DFT results

Formula	Space group	Theory	Remark	Magnetic moment per atom [Bohr magnetons per atom]
ThOs2P2	Pnma, No. 62	r²SCAN+rVV10	-	0.00
Ni6ZnGa5	P-3m1, No. 164	r2SCAN	-	0.00
NiAlO2	C2/m	r2SCAN	-	0.00
Ba4As2Br	R-3m	r²SCAN+rVV10	-	0.00
Al4GeSb2Te	I-42m, No. 121	r²SCAN+rVV10	-	0.00
AlPS4 (aluminum thiophosphate)	P-42c, No. 112	r²SCAN+rVV10	-	0.00
Cu9Sn6Sb2	P-3m1	r²SCAN+rVV10	-	0.00
ThNH	R-3m	r²SCANh	-	0.00
Ta2AuB	Cmcm, No. 63	r2SCAN	-	0.00
RhBi	P4/nmm	optB86b-vdW	-	0.00
Ho5Th3Os2Al2	F-43m, No. 216	r2SCAN	4f moments left out; the magnetic order is undecided	0.06
NbRh3	P6_3/mmc, No. 194	r2SCAN	-	0.00
Mg3Ta5Si4N14	P3m1, No. 156	r2SCAN	the magnetic order is undecided	0.14
Y3BiO6	R-3, No. 148	r²SCAN+rVV10	-	0.00
Ag2ZnSiSe4	I222, No. 23	r²SCAN+rVV10	-	0.00
NaSrPaZrO6	P2_1, No. 4	r2SCAN	-	0.00
FrPaS3	Pm-3m, No. 221	r²SCAN+rVV10	-	0.00
Na2HgSiO4	Pc, No. 7	r2SCAN	-	0.00
CaF2	P-62m	r²SCAN+rVV10	-	0.00
Sr7CrTa4V4O24	P1	r²SCAN+U	-	0.00
Na3AsO3S	R3c, No. 161	r²SCAN+rVV10	-	0.00
half-Heusler MgNiSb	F-43m, No. 216	r²SCAN+rVV10	-	0.00
Bi12TeO20	I23, No. 197	r²SCAN+rVV10	-	0.00
Hf2AgN	Cmcm	r2SCAN	-	0.00
Zn2TeO4F2	P4_2/mnm, No. 136	r2SCAN	-	0.00
beta-PtO2	Pnnm	r2SCAN	-	0.00
La8SiTe7	Fm-3m	r²SCAN+rVV10	-	0.00
KCuIn2S4	R3m, No. 160	r²SCAN+rVV10	-	0.00
Sc4Ti2C4NBr	P-3m1	r2SCAN	-	0.00
BaLaGa3O7	Cmm2	r2SCAN	-	0.00
La3SnN	P63/mmc	r2SCAN	the magnetic order is undecided	0.06
TiTaC2	P63/mmc	r2SCAN	-	0.00